1. SrGa5 (space group P6/mmm): anisotropic Eliashberg theory in r2SCAN anisotropic Eliashberg T$_c$ (r2SCAN) 8.8 K
2. Fe$_3$Ni$_2$ (space group P4/mmm): r2SCAN, quasi-harmonic to first order average linear CTE at 300 K (r2SCAN) 12.9 ppm/K, r2SCAN average linear TEC in the range 300–1000 K 13.9 ppm/K, average Grüneisen parameter at 300 K (r2SCAN) 2.06, r2SCAN thermal pressure coefficient at 300 K 7.01 MPa/K